| crystal | symmetry | theory | B_0 [GPa] |
|---|---|---|---|
| hexagonal Zr5CN4 | P-6m2, #187 | MACE-MPA-0 (machine-learned potential) | 235 |
| orthorhombic In4Pt3 | Cmmm, #65 | PET-OMAD-S (machine-learned potential) | 121 |
| monoclinic ordered Mg0.5Hg0.5Te | C2/m, #12 | SG4 | 24 |
| hexagonal WHfSe2Te2 | P-6m2, #187 | r²SCAN+rVV10 | 35 |
| BaBi | C2/m | PET-OMAD-S (machine-learned potential) | 26 |
| cubic magnesium fluorosilicate (MgSiF6) | Fm-3m, #225 | SevenNet-0 (machine-learned potential) | 88 |
| rhombohedral YFClI | R3m, #160 | HSE06+D3(BJ) | 36 |
| Cd2CuZnO4 | P-42m | hybrid DFT (HSE06) | 95 |
| cubic V3Ti | Fm-3m, #225 | PET-MAD-S 1.6 (machine-learned potential) | 126 |
| PbPdPt2O6 | Cmmm | DFT (PBEsol) | 195 |
| rhombohedral Al2Cd3Te6 | R3, #146 | MACE-MPA-0 (machine-learned potential) | 24 |
| tetragonal ordered HgSn0.5Si0.5As2 | I-42m, #121 | hybrid DFT (HSE06) | 62 |